First-principles data

crystal & case & functional & remark & result \\
\hline
low-density a-InGaZnO$_4$ model with ρ = 5.53 g·cm⁻³ & H atom (neighbours Ga at 1.67 Å (which has 4 O), In at 2.00 Å (5 O); nearest O at 2.46 and 2.53 Å) at an O vacancy holding one H (charge 0; as H on metal; the missing O was bonded to 3 In and 1 Ga; nearest metals Ga at 1.9 Å, In at 2.3 Å, In at 2.5 Å, In at 2.8 Å and In at 2.9 Å) & r2SCAN meta-GGA & not checked against measurements; a learned potential made the glass; this form is never the stable one in HSE06 & one-third of the trace of the ¹H hyperfine tensor 23.3 MHz; ¹H hyperfine interaction along the principal axis of weakest coupling 21.5 MHz; principal hyperfine parameter A$_{ii}$ of ¹H (second largest in magnitude) 22.3 MHz; ¹H hyperfine coupling tensor principal component (largest in magnitude) 26.1 MHz \\
bare Cu(111) surface & C atom (in CO; bonded to O, and to 3 Cu of the surface) of reacted W(CO)6 (split into C5O5W (on Cu) and CO (on Cu)), coverage = 1.14/nm2 & PBEsol ΔSCF on r²SCAN+rVV10 geometries & its lab check passed, but had no case like this; other products may be lower & carbon 1s electron binding energy below the Fermi level after calibration against a single experimental peak 285.75 eV \\